First-principles data

crystal; system; functional; remark; result
2H-WSe2 (P63/mmc) with Mn on 4.17% of the W sites (6.7×10²⁰ cm⁻³); bulk layered crystal, periodic array of neutral dopants, at the undoped r2SCAN+rVV10 lattice, a competing form, site symmetry -6m2; r2SCAN+rVV10; not checked against measurements; "energy relative to the preferred form with site symmetry mm2 0.07 eV; mean nearest-neighbor distance of Mn 2.457 Å; displacement of Mn from the lattice site 0.00 Å; magnetic moment per dopant 1 μB"
3C-SiC (space group F-43m) doped with 1.5×10²¹ cm⁻³ O occupying 3.12% of the Si sites; periodic array of neutral dopants, at the undoped r2SCAN lattice, second-lowest competing form, site symmetry -43m; r2SCAN; not checked against measurements; "energy relative to the preferred form with site symmetry mm2 0.57 eV; mean nearest-neighbor distance of O 1.948 Å; displacement of O from the lattice site 0.00 Å"